{"compound": "missing oxygen atom in amorphous In-Ga-Zn oxide with In, Ga and Zn in the atomic ratio 1:1:4", "method": "HISS", "remark": "a learned potential made the glass; not checked against measurements", "standard deviation across samples of the thermodynamic (+2/0) transition level, each charge state at its most stable site [eV]": 0.21}
{"compound": "H_i in low-density a-InGaZnO4 (ρ = 5.24 g/cm³)", "method": "HSE06 (relaxed in HSE06)", "remark": "a learned potential made the glass; not checked against measurements; the RPA puts such levels lower in energy", "between-sample standard deviation of the +1/-1 thermodynamic transition level, with each charge state at its energetically most favorable site and the -1 state restricted to the hydride [eV]": 0.14}
{"compound": "amorphous gallium zinc oxide (Ga:Zn = 5:1 in atomic ratio) with interstitial hydrogen", "method": "HISS", "remark": "a learned potential made the glass; not checked against measurements", "between-sample standard deviation of the +1/-1 thermodynamic transition level, with each charge state at its energetically most favorable site and the -1 state restricted to the hydride [eV]": 0.19, "standard deviation across samples of the thermodynamic (+1/-1) transition level, each charge state at its most stable site [eV]": 0.15}
{"compound": "H_i defect in amorphous In-Ga-Zn oxide, cation ratio In:Ga:Zn = 1:3:2", "method": "r2SCAN", "remark": "a learned potential made the glass; not checked against measurements; the RPA puts such levels lower in energy", "between-sample standard deviation of the +1/-1 thermodynamic transition level, with each charge state at its energetically most favorable site and the -1 state restricted to the hydride [eV]": 0.14}